rutile-type TiO2, (111) film at 25% of the full misfit strain on WO2, space group C2/c
functional: r2SCAN+rVV10
remark: not checked against measurements
strain-induced energy change ΔE from the zero-stress state: 9.3 meV per formula unit
average in-plane normal stress (positive in tension): 3.2 GPa
in-plane strain imposed via the basal lattice parameter (positive = tensile): 1.65 %
in-plane lattice-mismatch strain via c (negative if compressive): -1.51 %

tetragonal (P42/nmc) HfO2 with Sc on 6.25% of the cation sites and compensating vacancies on 1.56% of the O sites, clamped to the polar phase's (001) plane at 0% biaxial strain, in its own lowest orientation, one quasi-random Hf30Sc2O63 cell
functional: r2SCAN+rVV10
remark: this method missed its lab check; the tetragonal cell is distorted, and is tetragonal only on average
tr(ε^S)/3 (static, relative): 28.1
static εzz at fixed strain, z along the film normal and the fourfold axis normal to z: 32.7
smallest principal component of the clamped static dielectric tensor: 18.9
intermediate principal value of the clamped static dielectric tensor: 32.1
maximum principal static dielectric constant, strain-clamped: 33.2

N2H4 adsorbed on hydroxylated wurtzite ZnO(10-10), with 3.0 terminal OH, 3.0 bridging OH and 3.0 H2O per nm², coverage 0.75 per nm², intact
functional: r2SCAN+rVV10
shortest hydrogen bond donated by surface O-H groups, H···N distance: 1.64 Å
largest change in N–H bond distance upon adsorption: 0.005 Å
largest change in d(N–N) from the free to the adsorbed molecule: 0.004 Å

gaseous tetrakis(tert-butoxo)titanium (Ti(OtBu)4), Ti atom (bonded to 4 O), isolated gas-phase molecule
functional: r2SCAN+rVV10
minimum bond distance r_min(Ti–O): 1.80 Å
length of the longest titanium–oxygen bond: 1.81 Å

bare α-Al2O3(0001), ordered monolayer of the phosphonic acid C4H11O3P (R-PO(OH)2 → RPO3H* + H*, R = butyl, H* on a surface anion), 3.41 molecules per nm², 2 per cell
functional: rev-vdW-DF2
remark: this kind of calculation missed its lab check; such changes were mostly too negative; protons moved, so the layer isn't quite the equation's product; includes a rearrangement of the surface
work function change upon coating (vacuum level shift, no band bending): -0.54 eV

O-vacancy defect in an a-In-Ga-O film composition of In:Ga = 2:1 (atomic), number of atoms: 180, sample index: 7
functional: r²SCAN
remark: a learned potential made the glass; not checked against measurements
average site energy over all O sites, referenced to the lowest-energy configuration found, q = +2, local relaxation only: 1.47 eV
standard deviation of the energy over all O sites at charge +2, each only locally relaxed: 0.75 eV

gas-phase reaction CoCp(CO)(N2) → CoCp(N2) + CO
functional: ωB97M(2)//PBE0-D3(BJ)
remark: this method missed its lab check; far from the other functionals; a ground state's spin is unsure
bond dissociation enthalpy (BDE) at 298 K: 268.6 kJ mol⁻¹

α-quartz SiO2 (P3221), K_i defect, M_tot = 1 μ_B at q = 0, M_tot = 0 μ_B at q = -1, metastable state at q = 0
functional: HISS
remark: one charge is never the lowest (negative U)
mass-weighted lattice relaxation ΔQ between the 0 and -1 charge states: 6.47 amu^½ Å
largest atom displacement on changing charge state, 0/-1: 0.45 Å

unsupported (001) thin film of brookite-phase TiO2 with 2 cation layers, Miller indices referred to a 9.2 × 5.4 × 5.1 Å cell, clean surface
functional: one-shot HSE06 on r2SCAN+rVV10 orbitals and geometries
remark: not checked against measurements; the film left that phase as it relaxed, and what it became depends on the search
surface excess energy per unit area relative to the parent crystal, averaged over both sides: 0.490 J m-2

isolated neutral V–Bi atom pair, lowest-lying state found, rV(r)/(Z_1Z_2) in atomic units
functional: scalar-relativistic r2SCAN
remark: not checked against measurements; r2SCAN's free V atom has a configuration that isn't the lowest in CCSD(T); lacks spin-orbit coupling, which matters here
ratio of the interatomic potential to the unscreened nuclear Coulomb repulsion at 1.6 Å: 0.000972
ratio of the interatomic potential to the unscreened nuclear Coulomb repulsion at 1.8 Å: 0.000415
ratio of the interatomic potential to the unscreened nuclear Coulomb repulsion at 2 Å: 0.000104
ratio of the interatomic potential to the unscreened nuclear Coulomb repulsion at 2.2 Å: -6.52e-05
ratio of the interatomic potential to the unscreened nuclear Coulomb repulsion at 2.4 Å: -0.000145

Sb-substituted Si3Ge (P-4m2, 2.08% of Ge atoms replaced, dopant density 2.5×10²⁰ cm⁻³), ordered alloy, neutral dopants in a periodic supercell, undoped r2SCAN lattice parameters, without SOC
functional: LAK on r2SCAN geometries
remark: not checked against measurements
Fermi velocity relative to that of the undoped band, corrected for supercell zone folding: 1
Bloch spectral weight of the unfolded band at the Fermi level EF: 97 %
Sb-projected weight of the band at EF: 3.3 %
projection of the pristine host band onto the atom the dopant replaces, at the Fermi surface: 0.9 %

MoF6* → MoF5* + F* on Mo(110) precovered with 23.2 B/nm², A = 1.12 nm²
functional: harmonic transition-state theory on rev-vdW-DF2
remark: this method missed its lab check on clean surfaces' barriers; a ligand has nearly left the adsorbed molecule; only an estimate, as no saddle converged; may be too fast, as any rise to the separated fragments isn't counted
300 °C reverse rate constant per site at unit coverages, log10(k/s⁻¹): -1.6

subsurface B migration toward the (0001) surface of Ru, initial state: most stable subsurface site down to 2.15 Å, final state: most stable surface site, 1.7 B atoms nm⁻²
functional: r2SCAN+rVV10 on rescaled rev-vdW-DF2 geometries
remark: not checked against measurements
Ea (overall, without ZPE): 1.11 eV

the gas-phase dissociative electron attachment e⁻ + SnMeBr2 → SnMeBr⁻ + Br
functional: PBE0-D3(BJ)//ωB97X-D3(BJ)
remark: not checked against measurements
thermodynamic threshold energy at 0 K: 0.82 eV

a-In-Zn-O (cation ratio In:Zn = 1:1), Zn atom (bonded to 4 O; 3.74 Å from the defect) at an O vacancy (charge +2; the missing O was bonded to 1 In and 3 Zn; nearest metals Zn at 1.9 Å, In at 2.1 Å, Zn at 2.2 Å, Zn at 3.1 Å and Zn at 3.2 Å)
functional: HSE06 on r2SCAN geometries
remark: such values missed their lab check; a learned potential made the glass
⁶⁷Zn NMR quadrupolar coupling parameter C_Q: -15.8 MHz

one ruthenium atom on an unsupported 1H-phase MoTe2 monolayer with one tellurium vacancy on the upper side
functional: r2SCAN+rVV10
remark: this method missed its lab check
Eb at the lowest-energy site, relative to the free atom (positive = bound): 5.58 eV
transition-state energy for penetration relative to the free atom: -2.50 eV
energy at the most stable site relative to bulk Ru: 1.09 eV
energy change on moving one Ru atom from the bulk to the transition state for crossing the sheet: 4.18 eV
energy of the lowest-energy site referenced to the adatom on the pristine sheet: -2.88 eV
relative energy of the pass-through transition state (zero: adatom on pristine sheet): 0.20 eV

NH2/NH-terminated amorphous Si3N4 (4.3 NH2/nm², 4.3 NH/nm²), reaction [C5H7O2]* + Hf(OtBu)4 → OtBu* + [C5H7O2]Hf(OtBu)3 (Hf(OtBu)4 = tetrakis(tert-butoxo)hafnium) at a full inhibitor layer of acetylacetone (enol) (bound by Hacac + NH2* → C5H7O2* + NH3; 3.4 per nm²), less one molecule per cell,, supercell area of 1.16 nm²
functional: rev-vdW-DF2//r2SCAN+rVV10
remark: not checked against measurements; from a constrained structure, not a true saddle; its edge-sharing tetrahedra may be unusually reactive; one patch of a glass that a learned potential made; the slab has a lower form
apparent activation energy relative to the separated reactants: 3.77 eV

gas-phase ligand exchange Pt(CH3)2(cod) + AlH3 → PtH(CH3)(cod) + AlH2(CH3), cod: 1,5-cyclooctadiene
functional: ωB97M-V//ωB97X-D3(BJ)
κ_Eck at 100 °C for the highest-lying TS: 1
κ_Eck at 200 °C for the highest-lying TS: 1
κ_Eck at 300 °C for the highest-lying TS: 1
κ_Eck at 400 °C for the highest-lying TS: 1

the gas-phase dissociative ionization e⁻ + CF3CF=CH2 → CF3CFCH + H⁺ + 2 e⁻, parent molecule: 2,3,3,3-tetrafluoropropene
functional: CCSD(T)//ωB97X-D3(BJ)
thermodynamic threshold energy at 0 K: 18.53 eV

surface reaction CH2CNCH2_ads → CH2CN_ads + CH2_ads over Cu(111)
functional: rev-vdW-DF2
d(N–C) at the transition state for the bond being cleaved: 2.10 Å
magnitude of the imaginary frequency at the transition state in the rigid-slab approximation: 381 cm-1
net QTAIM charge on the adsorbate in the transition state: -0.52 e
ΔE_ZPE‡ for the forward reaction: -0.14 eV

a-InGaZnO (In:Ga:Zn = 1:1:4), In atom (neighbours O at 2.01, 2.09, 2.17, 2.20 and 2.22 Å; nearest metal Zn at 2.67 Å; 4.36 Å from the defect) at an O vacancy (charge +1; the missing O was bonded to 1 Ga and 3 Zn; nearest metals Ga at 1.7 Å, Zn at 1.7 Å, Zn at 2.2 Å, Zn at 2.6 Å and Zn at 2.9 Å)
functional: r²SCAN
remark: not checked against measurements; a learned potential made the glass; this method's Ga and In couplings were 30 to 70% too small in two measured radicals; the isotropic part lacks core polarization; this form is never the stable one in HSE06
isotropic part of the ¹¹⁵In hyperfine tensor: 40.5 MHz
smallest-magnitude principal value of the ¹¹⁵In hyperfine tensor: 39.3 MHz
¹¹⁵In A-tensor principal value (middle by absolute value): 39.5 MHz
largest-magnitude principal value of the ¹¹⁵In hyperfine tensor: 42.8 MHz

gas-phase dissociative ionization e⁻ + In(NEtMe)3 → In(NEtMe)2 + NEtMe⁺ (rearranged) + 2 e⁻
functional: PBE0-D3(BJ)//ωB97X-D3(BJ)
remark: not checked against measurements
thermodynamic threshold energy at 0 K: 7.42 eV

initially bare rutile SnO2(110), after adsorbing 7.0 HCl per nm², 1.29 nm² cell
functional: r2SCAN+rVV10
remark: a rebuilt layer, which a real surface needn't reach; sensitive to the slab's thickness
number of back bonds broken in the simulation cell: 2

β-Ga2O3 (C2/m), Pt_Ga defect, octahedrally coordinated Ga site, q = +1, defect density 1e20 cm⁻³, without phonon-carrier scattering
functional: PBEsol (partly with r2SCAN force constants) + T-matrix and Boltzmann transport
remark: the same calculation in r2SCAN missed its lab check on dopants that give free carriers
avg. phonon-defect scattering rate (ΔM only, f = 1.5 THz): 2.7 ns⁻¹
avg. phonon-defect scattering rate (ΔM only, f = 2 THz): 17 ns⁻¹
avg. phonon-defect scattering rate (ΔM only, f = 3 THz): 82 ns⁻¹
avg. phonon-defect scattering rate (ΔM only, f = 4 THz): 48 ns⁻¹
avg. phonon-defect scattering rate (ΔM only, f = 6 THz): 23 ns⁻¹